Simulation summary

We ran revTPSS on Pb₃Hg₂Te₅ (space group C2/m) (remark: doubtful) and found that its density of states within about 0.2 eV of the Fermi level is 0.241 states/eV per atom.
When Ge₃Si₂C (space group Imm2) (at 5 GPa) is calculated with GGA-PBE, the density of states within about 0.2 eV of the Fermi level is 0.086 states/eV per atom.
We ran DFT-LDA on Cd2HgH6 (space group Immm) and found that its density of states within about 0.2 eV of the Fermi level is 0.156 states/eV per atom.
We ran DFT-LDA on Ta₃NbC₄ (space group C2/m) and found that its density of states within about 0.2 eV of the Fermi level is 0.341 states/eV per atom.
When TaNi3 (space group Pmmn) is calculated with DFT-LDA, the density of states within about 0.2 eV of the Fermi level is 0.619 states/eV per atom.
When CoB (space group Pnma) (-1.2% uniaxial strain along [010]) is calculated with GGA-PBEsol (remark: doubtful), the density of states within about 0.2 eV of the Fermi level is 0.240 states/eV per atom.
We ran DFT-LDA on Re₂Al (space group I4/mmm) (on the lattice of Au2Al) and found that its density of states within about 0.2 eV of the Fermi level is 0.609 states/eV per atom and its mean Fermi velocity is 4.767 10⁵ m/s.
We ran GGA-PBEsol on FePdNi2 (space group P4/mmm) and found that its density of states within about 0.2 eV of the Fermi level is 0.791 states/eV per atom, its spin polarisation near the Fermi level is -61.90 % and its largest spin moment on one atom is 2.987 μB.
We ran revTPSS on MgCu2-type SrAl₂ (space group Fd3̄m) and found that its density of states within about 0.2 eV of the Fermi level is 0.504 states/eV per atom.
We ran revPBE on Zr₃CN₂ (space group I4/mmm) and found that its density of states within about 0.2 eV of the Fermi level is 0.270 states/eV per atom.
We ran r²SCAN on Ag₅In₄Sn (space group Cm) (-2% biaxial strain in the (010) plane) and found that its density of states within about 0.2 eV of the Fermi level is 0.327 states/eV per atom and its mean in-plane stress, positive in tension is -1.063 GPa.
We ran GGA-PBEsol on InGaSb₂ (space group Cm) and found that its density of states within about 0.2 eV of the Fermi level is 0.404 states/eV per atom and its mean Fermi velocity is 8.991 10⁵ m/s.